Simulation summary

formula & symmetry & method & magnetic moment [μB per atom] \\
\hline
Cs$_2$ZrF$_6$ (caesium hexafluorozirconate) & #164 & GGA-PBEsol & 0.00 \\
In3AlTe6 & Pm & r²SCAN & 0.00 \\
Hf$_2$N$_4$TiY & #194 & r²SCAN & 0.00 \\
AgBiSCl2 & Cmcm & HSEsol & 0.00 \\
rock-salt rubidium bromide & #225 & GGA-PBE & 0.00 \\
Ba$_2$MoO$_6$Ta & #65 & r²SCAN & 0.00 \\
HSb$_2$V$_4$ & #139 & GGA-PBEsol & 0.00 \\
AsCa$_2$Cl$_5$Mn$_2$ & #115 & r²SCAN+U+rVV10 & 0.00 \\